{"formula": "4H-SiC(0001):H surface", "case": "neutral N atom on Si's site, in-plane supercell area of 0.98 nm²", "xc": "RPBE//r²SCAN+rVV10", "remark": "r2SCAN+rVV10 missed its lab check; includes a rearrangement of the surface; the dopant has lost some of that site's bonds", "segregation energy from the fifth atomic layer to the top atomic layer (negative if favourable) [eV]": -1.97, "segregation energy from the fifth atomic layer to the third atomic layer (negative if favourable) [eV]": -0.28}
{"formula": "4H-SiC(0001):H", "case": "neutral B atom on Si's site, A = 0.98 nm² per surface cell", "xc": "RPBE//r²SCAN+rVV10", "remark": "r2SCAN+rVV10 missed its lab check", "segregation energy from the fifth atomic layer to the top atomic layer (negative if favourable) [eV]": -0.19, "E_seg (atomic layer 5 → 3, negative if favorable) [eV]": 0.04, "segregation energy from the fifth atomic layer to the top atomic layer, with that site's H gone to the gas as ½ H2 (negative if favourable) [eV]": -1.57}
{"formula": "4H-SiC(11-20):H", "case": "neutral P atom on Si's site, A = 1.07 nm² per surface cell", "xc": "RPBE//r²SCAN+rVV10", "remark": "r2SCAN+rVV10 missed its lab check", "segregation energy from the fifth atomic layer to the top atomic layer (negative if favourable) [eV]": -0.13, "segregation energy from the fifth atomic layer to the second atomic layer (negative if favourable) [eV]": -0.04, "E_seg (atomic layer 5 → 3, negative if favorable) [eV]": 0.00, "segregation energy from the fifth atomic layer to the fourth atomic layer (negative if favourable) [eV]": -0.03, "segregation energy from the fifth atomic layer to the top atomic layer, with that site's H gone to the gas as ½ H2 (negative if favourable) [eV]": -1.69}
{"formula": "clean (11-20) surface of AlN", "case": "neutral In atom on Al's site, in-plane supercell area of 1.07 nm²", "xc": "RPBE//r²SCAN+rVV10", "remark": "r2SCAN+rVV10 missed its lab check", "segregation energy from the fifth atomic layer to the top atomic layer (negative if favourable) [eV]": -0.93, "segregation energy from the fifth atomic layer to the second atomic layer (negative if favourable) [eV]": -0.10, "segregation energy from the fifth atomic layer to the third atomic layer (negative if favourable) [eV]": -0.10, "segregation energy from the fifth atomic layer to the fourth atomic layer (negative if favourable) [eV]": 0.02}
{"formula": "4H-SiC(0001):H", "case": "neutral Al atom on Si's site, A = 0.98 nm² per surface cell", "xc": "rev-vdW-DF2//r²SCAN+rVV10", "remark": "r2SCAN+rVV10 missed its lab check", "segregation energy from the fifth atomic layer to the top atomic layer (negative if favourable) [eV]": 0.35, "E_seg (atomic layer 5 → 3, negative if favorable) [eV]": 0.02, "segregation energy from the fifth atomic layer to the top atomic layer, with that site's H gone to the gas as ½ H2 (negative if favourable) [eV]": -0.51}